Calculations on tetragonal (P42/nmc) HfO2 with Ba on 6.25% of the cation sites and Ta on 12.5% of the cation sites (stress-free, one quasi-random Hf26Ta4Ba2O64 cell) with HSE (remark: the same calculation in r2SCAN+rVV10 missed its lab check; the tetragonal cell is distorted, and is tetragonal only on average) yield a mean strain-clamped static permittivity, electronic plus ionic of 31.8, a minimum principal static dielectric constant (clamped, constant strain) of 24.5, a middle principal static relative permittivity at fixed strain of 34.1 and a highest principal component of the static clamped-strain permittivity of 36.8.
Calculations on Ag at an interstitial site (Ag_i) in HfZrO4 (P-1) (alloy with ordered site occupancies) with DD-RSH-CAM (remark: a further charge may be stable; a lower state may be missing; the carriers may be the host's own; this method missed its lab check) yield a highest stable defect charge state of 3 e and a lower limit of the stable charge states of -1 e.
Calculations on the reaction CoO(EtCp)* → Co(EtCp)* + O* on Co(0001) with RPBE//rev-vdW-DF2 (remark: this method puts whole depositions too far uphill) yield a reaction energy with each species adsorbed separately of 0.04 eV.
Calculations on an O atom (bonded to 2 In and 2 Zn; 2.86 Å from the defect) at an O vacancy holding one H (charge -1; as H on metal; the missing O was bonded to 4 In; nearest metals In at 1.7 Å, In at 2.4 Å, In at 2.4 Å, In at 2.8 Å and Zn at 3.4 Å) in amorphous In-Zn oxide (In:Zn = 5:1) with r²SCAN (remark: such values missed their lab check; a learned potential made the glass; metals trap two of the electrons, and in HSE06 such forms are almost never as stable as charge +1) yield a ¹⁷O QCC (C_Q) of -1.90 MHz and an asymmetry parameter of the nuclear quadrupole interaction of 0.67.
With optB86b-vdW on r2SCAN geometries, we obtain for a Be atom occupying a Hf lattice site (Be_Hf) in HfN (Fm-3m) (chemical potentials bounded by the elemental phases or spontaneous vacancy formation, competing compounds not considered) (remark: not checked against measurements) a dissolution energy of Be from bulk Be (Hf-rich) of 2.19 eV and a dissolution energy of Be from bulk Be (N-rich) of 0.54 eV.
Calculations on the first transition state in the aqueous oxidation of the Si-H bond of Si(SiH3)2(OH)-H (a cluster model of silicon) by H2O2 with HCl (3 further explicit waters, etchant at 1 mol/L, its parts already together, multistep oxidation; at this point: Si-O forms and H transfer) with ωB97M-V/SMD//B3LYP-D4 yield a WBI(Si–H_leaving) of 0.94, an intrinsic atomic orbital (IAO) charge on the Si center of 0.61 e, a q_IAO(leaving H) of -0.12 e and a Wiberg bond order (WBO) of the forming silicon–oxygen bond of 0.16.
With r²SCAN, we obtain for P at an interstitial site (P_i) in Ni2Si (Pnma) (most stable site, P takes a site of Si and pushes that atom out, P next to 9 Ni, host Ni/Si displaced off the lattice sites, P taken from PH3 with release of H2) (remark: not checked against measurements; the lowest interstitial has a host atom off its site, which may take a high barrier to reach; in the undisturbed crystal it would dissolve less, bind to vacancies more strongly and perhaps move faster) a solution energy without ZPE correction of 3.31 eV and a solution energy E_sol including zero-point energy of 3.14 eV.
Calculations on an O atom (of a hydroxyl; neighbours Zn at 2.04 Å (which has 4 O), Ga at 2.07 Å (5 O), Zn at 2.31 Å (4 O); H at 0.988 Å; 0.99 Å from the defect) at interstitial H (charge -1; as a hydroxyl; nearest metals Zn at 2.4 Å, Ga at 2.6 Å, Zn at 2.6 Å, Ga at 2.7 Å and Zn at 2.8 Å) in amorphous indium gallium zinc oxide with an atomic ratio of In:Ga:Zn = 1:1:4 with HSE06 ΔSCF on r2SCAN geometries (remark: a learned potential made the glass; the structure isn't a minimum in HSE06; it may ionize in a larger cell; metals trap two of the electrons, and in HSE06 such forms are almost never as stable as charge +1; includes a lasting rearrangement of the glass; without the cell's charged background, about 0.2 eV higher per unit of positive charge) yield an O 1s core-level shift (CLS) from the mean O binding energy in the pristine film of 0.39 eV.